Formula	Symmetry	System	Method	Remark	Result	expt.
monoclinic InGaO3	C2/m	(100) surface, 19.1 Å film	PBEsol	-	ionization energy 6.7 eV	-
alpha-copper metavanadate(100) surface	P-1	13.3 Å film	LDA	doubtful	net moment 0.0 μB/atom	-
Cu-Al compound Cu3Al4	C2/m	(100) slab, 13.1 Å film	r²SCAN	-	work function 4.4 eV	-
Rh-Co compound RhCo	C2/m	(100) slab, 12.5 Å film	PBEsol	-	calculated band gap 0.0 eV	-
TaNbSi (tantalum niobium silicide)	P3m1	(11-20) slab, 5.0 Å film	MACE-MPA-0 (machine-learned potential)	-	surface energy 1.8 J/m2	-
zinc-blende GaAs	F-43m	(110) surface, 6.0 Å film	LAK	-	calculated band gap 0.7 eV	bulk GaAs (cubic, F-43m): band gap 1.4 eV (298 K)
FeNiSi4	R-3m	(11-20) surface, 7.6 Å film	WC	doubtful	density of states within about 0.2 eV of the Fermi level 0.684 states/eV per atom	-
Mg-Ag compound Mg2Ag	I4/mmm	(001) slab, 5.0 Å film	PBEsol	doubtful: the k-mesh, or the interpolation on it, may be too coarse	density of states within about 0.2 eV of the Fermi level 0.447 states/eV per atom	-